Simulation summary

one additional Ar atom incorporated in an amorphous WSi₂ matrix, in one cell, at the highest saddle of the easiest endless path, with nearby atoms W 2.59, Si 2.61, Si 2.62, Si 2.65, Si 2.70, W 3.21, W 3.32 Å away by DFT (r2SCAN) (remark: a learned potential made the glass) => q_Bader(Ar) -0.19 e, approximate partial atomic volume of argon 35.0 Å³, max. host atom displacement (Si moves most) 1.30 Å
TaC [Fm3̄m], V_C–Ar complex, Ar adjacent to 6 Ta and 12 C by DFT (r2SCAN) => Ar Bader charge -0.28 e, Ar Bader volume 14.0 Å³